formula, case, functional, remark, vertical CTL (0 → +1) referenced to the Ge VBM [eV], reorganisation energy released in charge state +1 after vertical charge transition from 0 [eV], configuration-coordinate difference ΔQ between the +1 and 0 charge states [amu^½ Å]
H interstitial close to the Ge(110)/GeO2 interface, "z = 1.8 Å into a-GeO2 (z = 0 at interface 2), nearest bonded atoms 1 O at q = +1 and 1 O at q = -1", HSE06, "one site in one model; one charge is only metastable; the H stays a proton, with its electrons on the stack's own atoms; its depth differs with its charge; this method missed its lab check; includes rebonding", 0.16, 0.82, 10.6